When W substituting for Ni at the Σ5 (310)[001] symmetric tilt grain boundary in CsCl-type NiAl (1.29 solute atoms per nm²) is calculated with r2SCAN meta-GGA (remark: not checked against measurements), the energy of segregation from the same kind of site in bulk NiAl to the most stable site (negative if bound) is -1.46 eV.
When a technetium dopant on a hafnium site in monoclinic HfO2 (ground-state configuration in each charge state) is calculated with HSE06 hybrid DFT (remark: the supercell may bias an open shell's anisotropy; not checked against measurements), the ΔE_f (q = +1, E_F = E_VBM) at a hydrostatic volume change ΔV/V_0 = -1.5% is -122 meV, the ΔE_f (q = +1, E_F = E_VBM) at a hydrostatic volume change ΔV/V_0 = +1.5% is 109 meV, the E_form(ε_biax = -2%) − E_form(ε_biax = 0), (001) plane, q = +1, E_F = E_V is -299 meV, the E_form(ε_biax = +2%) − E_form(ε_biax = 0), (001) plane, q = +1, E_F = E_V is 183 meV, the formation energy relative to the unstrained crystal at -1% strain under [100] uniaxial stress, charge +1, Fermi energy at the valence band edge is -60 meV and the formation energy relative to the unstrained crystal at +1% strain under [100] uniaxial stress, charge +1, Fermi energy at the valence band edge is 59 meV.
When the reaction CH3C(CH2)C(CH2)(CH3)O* → dmbd* + O* on Ru(0001) (dmbd: 2,3-dimethylbutadiene) is calculated with harmonic transition-state theory on rev-vdW-DF2 (remark: this method missed its lab check on barriers), the log10 of the forward rate constant in s⁻¹ at 200 °C is 8.8, the log10 of the forward rate constant in s⁻¹ at 300 °C is 9.6, the log10 of the forward rate constant in s⁻¹ at 400 °C is 10.1 and the log10 k_b (s⁻¹ per site, unit coverages) at 300 °C is -2.7.
When gaseous MoCp(NH2)2 (name: diamido(cyclopentadienyl)molybdenum) is calculated with binary-encounter-Bethe (BEB) theory on Hartree-Fock orbitals with an ωB97M-V threshold (remark: not checked against measurements; Hartree-Fock's electronic state may differ from DFT's; a ground state's spin is unsure), the Maxwellian electron-impact ionization rate coefficient at T_e = 2 eV is 1.1e-15 m³/s, the Maxwellian electron-impact ionization rate coefficient at T_e = 3 eV is 6.6e-15 m³/s, the Maxwellian electron-impact ionization rate coefficient at T_e = 5 eV is 3.4e-14 m³/s and the Maxwellian electron-impact ionization rate coefficient at T_e = 10 eV is 1.6e-13 m³/s.
When a C atom (in C3H10N, which has no bond to the surface; bonded to 3 H and C) of reacted HNEtMe (turned into C3H10N (with H from the slab, with no bond to the surface)) on (101)-oriented α-cristobalite SiO2 with a single-silanol surface concentration of 4.9 × 10¹⁴ cm⁻² (surface concentration Γ = 0.61 nm⁻²) is calculated with HSE06 ΔSCF on r2SCAN+rVV10 geometries (remark: its lab check passed, but had no case like this; other products may be lower), the C 1s BE (vs. E_vac of the adsorbate-free surface, one-point calibration to experiment) is 291.03 eV.
When the (210) surface of TiSi (Pnma) (outer planes as cut: Ti2/Ti2/Si2/Si2 at depths of 0.0/0.5/0.6/2.3 Å, axes: 6.5 × 3.6 × 5.0 Å) is calculated with RPBE//rev-vdW-DF2 (remark: not checked against measurements), the vacuum work function is 3.33 eV.
When an In atom (with a share of the trapped electrons; neighbours O at 2.08, 2.21, 2.29 and 2.58 Å; nearest metal Ga at 2.59 Å; 3.55 Å from the defect) at interstitial H (charge -1; as a hydroxyl; nearest metals Zn at 2.4 Å, Zn at 2.5 Å, Ga at 2.5 Å, Ga at 2.5 Å and In at 2.8 Å) in non-crystalline InGaZnO4 is calculated with LAK ΔSCF on r2SCAN geometries (remark: not checked against measurements; a learned potential made the glass; metals trap two of the electrons, and in HSE06 such forms are almost never as stable as charge +1; without the cell's charged background, about 0.2 eV higher per unit of positive charge), the indium 3d core-level binding energy minus its mean value in the film without defects is -0.10 eV.
We ran ωB97M-V//ωB97X-D3(BJ) on gaseous SiMe3(tBu) (name: (tert-butyl)trimethylsilane) and found that its cation relaxation energy (E_relaxed − E_neutral geometry) is -0.99 eV.
We ran transition-state theory on r2SCAN+rVV10 on tricarbonyl(2,3-dimethylbutadiene)ruthenium adsorbed on a full inhibitor layer of acetic acid (bound by AcOH + NH2* → C2H3O2* + NH3; 4.3 per nm²) on amorphous Si3N4 with surface densities of 4.3 NH2 and 4.3 NH per nm² (1.16 nm² supercell, gas pressure 10 Pa) (remark: not checked against measurements; one patch of a glass that a learned potential made; the slab has a lower form; with estimated vibrations) and found that its lg θ_eq for molecular adsorption at 250 °C, with no reactions considered is -8.3.
We ran ωB97X-D3(BJ) on the reactant complex for Al(CH3)3 + cyclo[OSiH2OSiH2OSiH2OSiH2] → Al(OSiH2OSiH2OSiH2OSiH2CH3)(CH3)2 in the gas phase (singlet; second reactant: a molecular model of a siloxane ring of four Si; surface modeled: silica) and found that its S − ΣS(free reactants) at 298 K, 1 bar is -186.6 J/(mol K) and its Hirshfeld partial charge summed over the first reactant's atoms is -0.21 e.
When the reaction FC6H4NH2 → C6H5FN* + H* (by N-H scission) on amorphous Al2O3 with 7.2 OH per nm² (1.11 nm² cell, gas at 10 Pa) is calculated with transition-state theory on r2SCAN+rVV10 (remark: this method missed its lab check on sticking probabilities; one patch of a glass that a learned potential made; the product can fall back, so it assumes a further step that takes 1 s; the slab has a lower form; with estimated vibrations), the log10 of net reaction events per site per second at 150 °C, disregarding competing reactions is -11.1, the log10 of net reaction events per site per second at 250 °C, disregarding competing reactions is -10.5, the log10 of net reaction events per site per second at 350 °C, disregarding competing reactions is -11.2 and the log10 of net reaction events per site per second at 450 °C, disregarding competing reactions is -11.7.
We ran RPBE//rev-vdW-DF2 on the reaction Ru(tmm)(CO)2* → Ru(CO)2* + tmm* on Al-terminated RuAl(100) (tmm: trimethylenemethane) (remark: a bond is so stretched that an adsorbate may be little more than its pieces) and found that its activation energy (E_a) relative to the adsorbed reactant state is 0.28 eV.
We ran DFT (PBEsol) on silicon atoms randomly occupying rhodium lattice sites in Rh (metallic rhodium) (Fm-3m) (defect-to-lattice-site ratio 2.9:100) and found that its DOS at E_F is 1.2 states/(eV atom).
We ran r2SCAN+rVV10 on NaCl-type AlN with 8.33% Zn and 8.33% Hf substitution on the cation sublattice (cell and ions relaxed to zero stress, single Al40Zn4Hf4N48 SQS cell) and found that its effective coordination number of Al is 5.9, its mean interatomic distance from Al to its bonded neighbors is 2.037 angstrom, its effective coordination number of Hf is 5.9, its mean interatomic distance from Hf to its bonded neighbors is 2.131 angstrom, its effective coordination number of Zn is 5.8 and its mean interatomic distance from Zn to its bonded neighbors is 2.139 angstrom.
We ran RPBE on a vacancy of Sc in L12 Al3Sc (Pm-3m) (remark: not checked against measurements) and found that its elastic dipole P, with P_ij = P δ_ij (positive for expansion of the host) is -3.4 eV.
When a CH3CH(CH3)N surface species on NiSi(010) with Ni and Si in the outermost layer (axis lengths b < a < c) is calculated with optB88-vdW//rev-vdW-DF2 (remark: the same calculation in rev-vdW-DF2 missed its lab check), the formation energy referenced to gas-phase CH4, NH3 and H2 is 0.80 eV.
When ZB Al0.83Sc0.17N containing 50% gallium (cation basis) (cell and ions relaxed to zero stress, single Ga24Al16Sc8N48 SQS cell) is calculated with DFT-LDA, the a-axis lattice parameter is 4.476 angstrom.
We ran PBE0-D3(BJ)//ωB97X-D3(BJ) on gaseous IrI(CO) (name: carbonyliodoiridium) (remark: not checked against measurements; a ground state's spin is unsure; probably a little low, as the bonds to iodine come out too short) and found that its vertical electron affinity EA_v is 3.01 eV.
We ran B3LYP-D4/C-PCM on the OH⁻-induced splitting of the Si–N bond of the water-solvated silicon nitride cluster Si(NH2)2F-NHSiH3 (3 added explicit waters, c(etchant) = 1 mol/L, along the associative path) (remark: this method missed its lab check; ωB97M-V's Si-N barriers are far below those from measured etch rates) and found that its ΔG at 25 °C from the lower to the upper of the two points defining the ωB97M-V barrier is 55.1 kJ/mol.
We ran r2SCAN meta-GGA on an O atom (bonded to 3 Ga; 2.90 Å from the defect) at an O vacancy (charge 0; the missing O was bonded to 4 Ga; nearest metals Ga at 1.4 Å, Ga at 2.0 Å, Ga at 2.1 Å, Ga at 2.2 Å and Ga at 3.4 Å) in non-crystalline Ga2O3 (remark: not checked against measurements; a learned potential made the glass; with the core hole its sign may differ) and found that its initial-state O 1s core-level shift (CLS) from the mean O binding energy in the defect-free film is -0.27 eV and its initial-state ΔBE(O 1s) vs. the same atom without the defect is -0.33 eV.
We ran optB88-vdW//rev-vdW-DF2 on the decomposition CH3CNCH2* → CH3CNCH* + H* over Ni-terminated δ-Ni2Si(100), indexed with b < a < c (remark: the same calculation in rev-vdW-DF2 missed its lab check) and found that its activation energy (E_a) relative to the adsorbed reactant state is 0.86 eV.
When the (V_Zr–Si_Hf) defect complex in HfZrO4 (hafnium zirconate) (Pc) (polar orthorhombic phase, Hf and Zr in alternate (001) planes, charge -4, C1 symmetry, local vibrational mode: the highest of 4, mainly a stretch of O-Si) is calculated with r2SCAN meta-GGA (remark: its lab check passed, but had no case like this), the wave number within the harmonic approximation is 1053 cm⁻¹, the wavenumber ν̃ in the harmonic approximation (Si-30 replacing Si-28 on the defect's Si site) is 1041 cm⁻¹ and the harmonic vibrational frequency with ¹⁸O substituted for ¹⁶O at an O site 1.58 Å from the defect Si atom is 1019 cm⁻¹.
We ran one-shot HSE06 on r2SCAN+rVV10 orbitals and geometries on a nonpolar o-phase (Pbcn) ZrO2 (101) film with 12 layers of metal ions and vacuum on both sides (pristine surface, indexed using lattice parameters 5.0, 5.6 and 5.2 Å) (remark: not checked against measurements; the Pbcn crystal isn't quite a minimum; the film left that phase as it relaxed, and what it became depends on the search) and found that its slab energy in excess of the bulk crystal divided by the total area of both surfaces is 1.109 J m-2 and its E_rel (reference: bulk monoclinic P21/c) is 342.4 meV per cation.
We ran PBEsol on r2SCAN+rVV10 geometries on perovskite-phase SrZrO3 ((110) film, 0% epitaxial strain, P-1 structure, pseudocubic cell with a ≤ b) (remark: this method missed its lab check) and found that its high-frequency dielectric constant along a is 4.65, its optical dielectric constant along the b axis is 4.68 and its ε_∞ along c is 4.68.